| Formula | Symmetry | System | Theory | Remark | Result |
|---|---|---|---|---|---|
| Fe5Co3Pd2 | P4/mmm | (110) surface, 7.7 Å film | DFT (PBEsol) | - | vacuum work function 4.85 eV |
| SrRh6GeAs3 | P-6m2, No. 187 | neutral strontium interstitial, 33-atom cell, from the pure elements | PET-MAD-S 1.6 (machine-learned potential) | - | defect formation energy 6.92 eV |
| zirconium titanium cobalt silicide (ZrTi2Co2Si3) | Cmcm, No. 63 | - | r2SCAN meta-GGA | - | mass per unit volume 5.735 g/cm^3; average nearest-neighbor distance 2.403 Å; lattice constant a 3.661 Å; b-axis length 9.850 Å; lattice parameter c 12.49 Å; average distance between Zr and its 15 nearest neighbours 2.997 Å |
| hafnium titanium nitride (Hf6TiN7) | I4/mmm, No. 139 | substitutional carbon impurity at the nitrogen site (site 3 of 4), 14.3% C | r²SCAN+SOC | - | mean density of states in a window of roughly ±0.4 eV centred on E_F 0.312 states/eV per atom |
| intermetallic LaYMg4Cd2 | P4/mmm, No. 123 | - | r2SCAN meta-GGA | - | E_f -0.17 eV atom⁻¹ |
| Ti2WCu4Al | P21/m | (010) surface, 8.3 Å film | HSE06 hybrid DFT | - | vacuum work function 3.76 eV |
| Pb3SnSeTe3 | Pmm2 | neutral Te interstitial, 32-atom cell, from the pure elements | BLYP | doubtful: it includes the strain energy of another functional's geometry | defect formation energy 2.47 eV |
| Cd2ZnS2Te | P3m1, No. 156 | (11-20)-oriented surface, 8.3 Å film | r2SCAN meta-GGA | - | ionisation energy 5.67 eV |
| In2Ga5As6Sb | Cm, No. 8 | neutral hydrogen interstitial, 42-atom cell | BEEF-vdW | - | theoretical occupied-unoccupied gap 0.000 eV |
| TiSiO4 | F-43m, No. 216 | substitutional aluminum impurity at the silicon site, 1 in 4 | r2SCAN meta-GGA | - | total magnetic moment per cell 1 μB; largest on-site spin moment 0.098 μB |
| AlNbO4 | C2/c | (010) surface, 5.0 Å film | PBEsol+DMFT | - | theoretical electronic band gap 4.58 eV |
| In3GaSeS3 | Pm, No. 6 | neutral indium vacancy (next to 1 In, 2 S and 1 Se), 32-atom cell, from the pure elements | MACE-MPA-0 (machine-learned potential) | doubtful: it relaxed to a cell whose proportions differ from the given one's by over 8% | defect formation energy 2.55 eV |
| strontium ruthenium iridium oxide (SrRuIrO6) | P312, No. 149 | neutral krypton interstitial, 27-atom cell | DFT (PBEsol) | doubtful: the moment doesn't fit the electron count, so bands are partly filled on this k-mesh | mean density of states in a window of roughly ±0.4 eV centred on E_F 0.601 states/eV per atom; spin polarization around the Fermi energy 6.32 %; total magnetic moment per cell 2.63 μB; largest on-site spin moment 0.649 μB |
| In6As5Sb | C2, No. 5 | substitutional iron impurity at the indium site (next to 4 As), 1 in 24 | r2SCAN meta-GGA | - | total magnetic moment per cell 5.003 μB; largest on-site spin moment 3.522 μB |
| intermetallic FePt4Pd | P4/mmm, No. 123 | (110)-oriented surface, 5.8 Å film | HSE06 hybrid DFT | doubtful: it includes the strain energy of another functional's geometry | γ_surf 1.98 J/m² |
| intermetallic Y2PdGa | P4/mmm, No. 123 | - | DFT (PBEsol) | - | E_f -0.75 eV atom⁻¹ |
| Fr2ScAgCl6 | Fm-3m | - | DFT (PBEsol) | - | mean clamped-ion dielectric constant 3.725; direction-averaged n(0) 1.930; Δn (n_e − n_o) 0.000 |
| Ti2TaAlC2 | P-3m1 | N substituting for C (next to 3 Ta and 3 Ti), 1 in 16 | HSE06 hybrid DFT | - | mean density of states in a window of roughly ±0.4 eV centred on E_F 0.261 states/eV per atom |
| niobium vanadium nitride (Nb2V2N5) | Cm, No. 8 | - | AM05 | doubtful: it includes the strain energy of another functional's geometry | E_f -1.29 eV atom⁻¹ |
| intermetallic Y2NiZn | - | thin (110)-oriented layer, about 10 Å thick, with Sc for the outermost Y | vdW-DF-cx | - | theoretical electronic band gap 0.00 eV |
| intermetallic Co2Pt2Cu3 | R3m, No. 160 | - | GAM | - | E_f 0.05 eV atom⁻¹ |
| barium tantalum oxide (Ba2Ta2O7) | C2/m, No. 12 | (110)-oriented surface, 12.4 Å film | r2SCAN meta-GGA | - | γ_surf 0.49 J/m² |
| Al2SSe2 | Imm2, No. 44 | (110)-oriented surface, 10.8 Å film | HSE06 hybrid DFT | - | γ_surf 0.44 J/m² |
| TaW4Mo4 | - | (100) film, about 10 Å thick (on the ordered crystal's own axes) | BEEF-vdW | - | mean density of states in a window of roughly ±0.2 eV centred on E_F 0.871 states/eV per atom |
| minium (Pb3O4) | - | substitutional sodium impurity at the lead site (6-fold site), 1 in 12 | r²SCAN+rVV10 | - | substitutional energy 2.76 eV |
| cadmium gallium tin arsenide (CdGa2SnAs4) | I-42m, No. 121 | substitutional scandium impurity at the tin site, 1 in 5 | r2SCAN meta-GGA | doubtful | substitutional energy -1.05 eV |
| Mg3PdAl3Ge2 | P-62m | (10-10) surface, 5.8 Å film | HSE06 hybrid DFT | - | vacuum work function 4.22 eV |
| strontium rhodium boride (SrRh2B2) | Fddd, No. 70 | - | vdW-DF3-opt1 | - | mean density of states in a window of roughly ±0.2 eV centred on E_F 0.207 states/eV per atom |
| B1 ScSe | - | - | HISS | - | mean density of states in a window of roughly ±0.2 eV centred on E_F 0.476 states/eV per atom; ⟨v_F⟩ 8.539 10⁵ m/s |
| ordered Sn0.5Ge0.5 | P-4m2, No. 115 | - | vdW-DF-cx | - | mean density of states in a window of roughly ±0.4 eV centred on E_F 0.137 states/eV per atom |
| intermetallic Sc4Ni3Sn | C2/m, No. 12 | - | r2SCAN meta-GGA | - | mean density of states in a window of roughly ±0.4 eV centred on E_F 0.646 states/eV per atom |
| hexagonal HoH3O3 | - | neutral holmium vacancy, 28-atom cell | DFT (PBEsol) | - | average outward relaxation of the first-neighbor shell around the defect -0.215 Å; largest displacement of a host atom 0.708 Å |